Simulation summary

PBEsol run on hexagonal FeGe (P6/mmm), Cr substituting for Fe, 1 in 18 (remark: doubtful) finished: net spin magnetization integrated over the cell = 23.71 Bohr magnetons
LDA run on PbFCl-type CaFCl, v_{F}⁰ defect, biaxially strained by +1.2% in the (001) plane, cell of 24 atoms finished: net spin magnetization integrated over the cell = 1 Bohr magnetons, largest atomic spin magnetic moment = 0.259 Bohr magnetons
LDA run on orthorhombic calcium fluoride, Ga_{Ca} defect, 1 out of 8 finished: net spin magnetization integrated over the cell = 1 Bohr magnetons, largest atomic spin magnetic moment = 0.550 Bohr magnetons
BEEF-vdW run on trigonal Al4SrBaO8 (No. 162), v_{Al}⁰ defect, 42-atom host supercell finished: net spin magnetization integrated over the cell = 3 Bohr magnetons, largest atomic spin magnetic moment = 0.613 Bohr magnetons
LAK run on MgCd4S5 (Cm), P substituting for S (site 2 of 5), 1 in 15 (remark: doubtful) finished: net spin magnetization integrated over the cell = 1 Bohr magnetons
r²SCAN+D3(BJ)-ATM run on orthorhombic aluminum titanate (No. 36), Si_{Al} defect (site 1 of 2), 1 out of 12 (remark: doubtful: the moment doesn't fit the electron count, so bands are partly filled on this k-mesh) finished: net spin magnetization integrated over the cell = 0.810 Bohr magnetons, largest atomic spin magnetic moment = 0.518 Bohr magnetons
r²SCAN+rVV10 run on triclinic Cu2As2ClF9 (No. 1), near pair (remark: not the ground state) finished: net spin magnetization integrated over the cell = 4 Bohr magnetons, largest atomic spin magnetic moment = 0.792 Bohr magnetons, defect pairing energy (negative when pairing is favourable) = 0.012 eV
r2SCAN run on monoclinic ordered Ga0.4Al0.6N (No. 12), C_{N} defect (site 2 of 3), 1 out of 20 finished: net spin magnetization integrated over the cell = 1 Bohr magnetons, largest atomic spin magnetic moment = 0.273 Bohr magnetons
PBEsol run on Sr3ZnPtO6 (R-3c), Sb substituting for Pt, 1 in 4 finished: net spin magnetization integrated over the cell = 0.926 Bohr magnetons, largest atomic spin magnetic moment = 0.231 Bohr magnetons
r2SCAN run on monoclinic AlGaInSb3 (No. 3), Ti_{In} defect, 1 out of 4 finished: net spin magnetization integrated over the cell = 1 Bohr magnetons, largest atomic spin magnetic moment = 0.955 Bohr magnetons
MGGAC run on rhombohedral ScY3O6 (No. 148), Au_{Sc} defect (site 1 of 2), 1 out of 4 finished: net spin magnetization integrated over the cell = 2.001 Bohr magnetons, largest atomic spin magnetic moment = 0.961 Bohr magnetons
PBEsol run on tetragonal NaFrH2 (No. 129), v_{H}⁰ defect (4-fold site), 32-atom host supercell finished: net spin magnetization integrated over the cell = 1 Bohr magnetons, largest atomic spin magnetic moment = 0.013 Bohr magnetons
r2SCAN run on MgIn2HfO6 (R3), neutral Mg-on-In antisite (site 1 of 2), 40-atom cell finished: net spin magnetization integrated over the cell = 1 Bohr magnetons, largest atomic spin magnetic moment = 0.121 Bohr magnetons
PBEsol run on orthorhombic ordered Rb0.8K0.2F (No. 71), v_{F}⁰ defect (site 2 of 3), 30-atom host supercell finished: net spin magnetization integrated over the cell = 1 Bohr magnetons, largest atomic spin magnetic moment = 0.020 Bohr magnetons
PBEsol run on GeGaSbSe, Au_{Ge} defect in a sheet, 1 out of 9 (remark: doubtful) finished: net spin magnetization integrated over the cell = 0.500 Bohr magnetons, largest atomic spin magnetic moment = 0.053 Bohr magnetons
N12 run on trigonal Al5InAs3Sb3 (No. 156), Pb_{In} defect, 1 out of 4 (remark: doubtful: the moment doesn't fit the electron count, so bands are partly filled on this k-mesh) finished: net spin magnetization integrated over the cell = 0.556 Bohr magnetons, largest atomic spin magnetic moment = 0.061 Bohr magnetons